SiC (space group P6_3mc), substitutional Bi on the Si site at the (6,2) double Shockley stacking fault on the (0001) plane, 4H polytype, Zhdanov stacking sequence running towards the silicon face, in the +1 charge state
functional: HSE06 on r2SCAN geometries (VASP)
remark: not checked against measurements; uncertain by about 0.01 eV from the potential step across the fault
segregation energy (on the site nearest the fault plane, negative if bound, from the bulk's hexagonal site, from the side of the polar fault on which the guest's energy is lower): 0.131 eV
segregation energy (on the lowest site near the fault, negative if bound, from the bulk's hexagonal site, from the side of the polar fault on which the guest's energy is lower): 0.062 eV

Ru (space group P6_3/mmc), Nb_Ru at the (0001) I2 stacking fault
functional: PBEsol on r2SCAN geometries
remark: not checked against measurements
segregation energy at the site closest to the fault plane (negative = bound): -0.246 eV

Cu (space group Fm-3m), Zr_Cu at the ISF on the (111) plane
functional: DFT-r2SCAN
remark: not checked against measurements
segregation energy at the site closest to the fault plane (negative = bound): -0.034 eV

Mo (space group Im-3m), interstitial helium at a coherent (112) twin boundary
functional: PBEsol on r2SCAN geometries
remark: not checked against measurements; may not be converged with the cell's size
segregation energy at the lowest-energy site in the fault (negative = bound): -0.793 eV

Si (space group Fd-3m), As substituting for Si at the (111) coherent twin boundary, net charge +1 e
functional: r2SCAN (VASP)
remark: not checked against measurements
segregation energy at the site closest to the fault plane (negative = bound): -0.018 eV

InN (space group P6_3mc), substitutional Tl on the In site at the (10-10) IDB*, net charge 0 e
functional: PBEsol on r2SCAN geometries
remark: not checked against measurements
segregation energy at the site closest to the fault plane (negative = bound): -0.028 eV

Ir (space group Fm-3m), La substituting for Ir at the (111) coherent twin boundary
functional: PBEsol on r2SCAN geometries
remark: not checked against measurements; the reference site may not be converged
segregation energy at the site closest to the fault plane (negative = bound): -0.063 eV
minimum segregation energy among sites near the fault, negative if attractive: -0.189 eV

Al (space group Fm-3m), arsenic on the aluminum sublattice at the γus configuration for (111) slip by 1/6[11-2]
functional: DFT-r2SCAN
remark: not checked against measurements
segregation energy at the site closest to the fault plane (negative = bound): -0.168 eV
change in fault energy per 1% of sites, estimated for a dilute random solid solution: -9.7 mJ/m²

GaN (space group P63mc), interstitial H at the I1 stacking fault on (0001), charge +1
functional: DFT-r2SCAN
remark: not checked against measurements
minimum segregation energy over sites in the planar fault, for the side of the polar fault on which the defect has the lower energy, negative if bound to the fault: 0.026 eV
dopant segregation energy at the most favorable site near the fault, taken from the side of the polar fault with the lower dopant energy, negative values meaning segregation is favored: -0.021 eV

Ge (space group P63/mmc), Pb on Ge's site at the I3 (T2) stacking fault on (0001), charge 0
functional: r2SCAN (VASP)
remark: not checked against measurements
segregation energy at the site closest to the fault plane (negative = bound): 0.002 eV

CoSi(100) slab with one S atom substituted at the Si site 0.6 Å below its Co/Si-terminated surface, S moves off-site on relaxation
functional: RPBE on rescaled rev-vdW-DF2 geometries
remark: the same calculation in rev-vdW-DF2 missed its lab check on pure metals
solute segregation energy (zero at the corresponding site 4.4 Å deep, negative where this site is more stable): -1.66 eV